First-principles data

Within r²SCAN with HSE06's shift, a-Sb0.19Se0.81 is found to have a theoretical Tauc gap of 1.534 eV and a refractive index at 1550 nm of 2.810.
Within r²SCAN with HSE06's shift, a-Sb0.18Te0.76Se0.06 is found to have a theoretical Tauc gap of 0.796 eV and a refractive index at 1550 nm of 4.511.
Within r²SCAN with HSE06's shift, a-Ge0.37Te0.55Se0.08 (remark: a learned potential made the glass; this method failed a lab check: Tauc gap, between like materials) is found to have a theoretical Tauc gap of 0.465 eV.
a-Ga0.14Te0.22Se0.64 was studied in r²SCAN with HSE06's shift, where its theoretical Tauc gap equals 1.180 eV and its refractive index at 1550 nm equals 3.013.
a-Ga0.08Te0.71Se0.21 was studied in r²SCAN with HSE06's shift, where its theoretical Tauc gap equals 0.784 eV and its refractive index at 1550 nm equals 3.982.
amorphous silicon aluminum lanthanum oxynitride (Al/(Si+Al+La) = 0.22, La/(Si+Al+La) = 0.15, N/(N+O) = 0.24) was studied in r²SCAN+U with HSE06's shift (remark: a learned potential made the glass), where its theoretical Tauc gap equals 4.962 eV and its refractive index at 633 nm equals 1.748.
Within r²SCAN with HSE06's shift, a-Ga0.13Se0.87 is found to have a theoretical Tauc gap of 1.435 eV.
Within r²SCAN with HSE06's shift, a-Ga0.12Ge0.06As0.1Se0.72 is found to have a theoretical Tauc gap of 1.553 eV.
a-Sb0.47Te0.29S0.24 was studied in r²SCAN with HSE06's shift (remark: a learned potential made the glass; this method failed a lab check: Tauc gap, between like materials), where its theoretical Tauc gap equals 0.783 eV.
a-Si0.61La0.3B0.09O1.8 was studied in r²SCAN+U with HSE06's shift (remark: a learned potential made the glass), where its theoretical Tauc gap equals 6.422 eV and its refractive index at 633 nm equals 1.675.
a-Sn0.06Sb0.59Se0.35 was studied in r²SCAN with HSE06's shift (remark: a learned potential made the glass; this method failed a lab check: Tauc gap, between like materials), where its theoretical Tauc gap equals 0.382 eV.
Within r²SCAN with HSE06's shift, a-Sn0.06Ge0.3As0.05Te0.59 (remark: a learned potential made the glass; this method failed a lab check: Tauc gap, between like materials) is found to have a theoretical Tauc gap of 0.424 eV.
Within r²SCAN with HSE06's shift, amorphous Ga12Se74Te14 is found to have a theoretical Tauc gap of 1.166 eV.
amorphous Ge44Sb19Se37 was studied in r²SCAN with HSE06's shift (remark: a learned potential made the glass; this method failed a lab check: Tauc gap, between like materials), where its theoretical Tauc gap equals 0.472 eV.
a-In0.1Sb0.25Te0.49Se0.16 was studied in r²SCAN with HSE06's shift (remark: a learned potential made the glass; this method failed a lab check: Tauc gap, between like materials), where its theoretical Tauc gap equals 0.879 eV.
Within r²SCAN with HSE06's shift, a-As0.15Te0.85 is found to have a theoretical Tauc gap of 0.757 eV and a refractive index at 1550 nm of 4.317.
Within r²SCAN with HSE06's shift, amorphous As23Sn12Te65 (remark: a learned potential made the glass; this method failed a lab check: Tauc gap, between like materials) is found to have a theoretical Tauc gap of 0.434 eV.
Within r²SCAN with HSE06's shift, a-Sb0.53Te0.26Se0.21 (remark: a learned potential made the glass; this method failed a lab check: Tauc gap, between like materials) is found to have a theoretical Tauc gap of 0.629 eV.
a-Bi0.61La0.25Si0.14O1.57 was studied in r²SCAN+U with HSE06's shift (remark: a learned potential made the glass), where its theoretical Tauc gap equals 3.390 eV and its refractive index at 633 nm equals 2.203.
Within r²SCAN+U with HSE06's shift, a-Al0.84La0.08Si0.08O1.54 (remark: a learned potential made the glass) is found to have a theoretical Tauc gap of 6.024 eV and a refractive index at 633 nm of 1.708.
Within r²SCAN+U with HSE06's shift, melt-quenched amorphous 94.2SiO₂·3.2La₂O₃·2.6P₂O₅ (remark: a learned potential made the glass) is found to have a theoretical Tauc gap of 6.845 eV and a refractive index at 633 nm of 1.516.
a-As0.16Te0.31Se0.53 was studied in r²SCAN with HSE06's shift, where its theoretical Tauc gap equals 1.159 eV and its refractive index at 1550 nm equals 3.158.
Within r²SCAN with HSE06's shift, a-Ge0.11Te0.89 (remark: a learned potential made the glass; this method failed a lab check: Tauc gap, between like materials) is found to have a theoretical Tauc gap of 0.472 eV.
Within r²SCAN+U with HSE06's shift, a-Si0.37Al0.33La0.3O1.69 (remark: a learned potential made the glass) is found to have a theoretical Tauc gap of 6.136 eV and a refractive index at 633 nm of 1.743.